{"formula": "Bi substituting for Si at the WSi2(110)/Si(001) interface", "case": "1.12 x 10^14 cm^-2", "xc": "DFT-r2SCAN", "remark": "the reference site may not be converged; an idealized interface; this method failed its lab check", "segregation energy from bulk Si [eV]": -0.93, "impurity segregation energy (interface minus bulk WSi2) [eV]": -3.76, "relative solute energy in bulk WSi2 (solute in bulk Si taken as zero) [eV]": 2.83}
{"formula": "Fm-3m Au(111)/F-43m InAs(111)A interface", "xc": "r2SCAN+rVV10", "remark": "this method failed a lab check: work of separation", "interface separation energy [J m⁻²]": 1.37}